r2SCAN predicts that Ca2ZnSi [Amm2] has an elastic constant (C44) of 27.9 GPa, an elastic constant (C55) of 28.7 GPa and an elastic constant (C66) of 36.1 GPa.
r2SCAN predicts that La3Pt2Sn4 [C2/m] has an elastic constant (C11) of 115 GPa, an elastic constant (C12) of 54.7 GPa, an elastic constant (C13) of 49.8 GPa, an elastic constant (C22) of 136 GPa, an elastic constant (C23) of 67.3 GPa and an elastic constant (C33) of 112 GPa.
r2SCAN predicts that Y2Ni2Zn3 [C2/m] has an elastic constant (C46) of 4.0 GPa.
r2SCAN gives CaIr2Si2 [I4/mmm] an elastic constant (C11) of 311 GPa, an elastic constant (C12) of 120 GPa, an elastic constant (C13) of 76.5 GPa, an elastic constant (C33) of 230 GPa, an elastic constant (C44) of 88.5 GPa and an elastic constant (C66) of 143 GPa.
r2SCAN predicts that Chevrel-phase NdMo6S8 has an elastic constant (C11) of 131 GPa, an elastic constant (C12) of 52.1 GPa, an elastic constant (C13) of 63.7 GPa, an elastic constant (C33) of 247 GPa, an elastic constant (C44) of 53.8 GPa and an elastic constant (C14) of 12.4 GPa.
r2SCAN gives Rh5PdAl6 [Immm] (remark: elastically unstable) an elastic constant (C44) of 113 GPa, an elastic constant (C55) of -8.4 GPa and an elastic constant (C66) of 114 GPa.
r2SCAN+rVV10 predicts that C10H16O10Zn [P-1] has an elastic constant (C11) of 58.8 GPa, an elastic constant (C12) of 14.1 GPa, an elastic constant (C13) of 37.8 GPa, an elastic constant (C22) of 30.8 GPa, an elastic constant (C23) of 14.7 GPa and an elastic constant (C33) of 52.1 GPa.
r2SCAN gives La3GeSi [Pmmn] an elastic constant (C11) of 110 GPa, an elastic constant (C12) of 41.7 GPa, an elastic constant (C13) of 43.4 GPa, an elastic constant (C22) of 46.3 GPa, an elastic constant (C23) of 28.8 GPa and an elastic constant (C33) of 114 GPa.
r2SCAN gives BaC2O4 [P-1] an elastic constant (C45) of -4.4 GPa, an elastic constant (C46) of -5.9 GPa and an elastic constant (C56) of -8.3 GPa.
r2SCAN gives YRuGa5 [P4/mmm] an elastic constant (C11) of 185 GPa, an elastic constant (C12) of 32.1 GPa, an elastic constant (C13) of 68.4 GPa, an elastic constant (C33) of 168 GPa, an elastic constant (C44) of 63.0 GPa and an elastic constant (C66) of 39.0 GPa.
r2SCAN+rVV10 predicts that C16H6Cu2N16 [P2_1/c] has an elastic constant (C44) of 9.3 GPa, an elastic constant (C55) of 2.2 GPa, an elastic constant (C66) of 3.8 GPa, an elastic constant (C15) of -2.2 GPa, an elastic constant (C25) of 0.8 GPa and an elastic constant (C35) of 3.0 GPa.
r2SCAN+rVV10 predicts that SrGeS3 [C2/m] has an elastic constant (C46) of 0.7 GPa.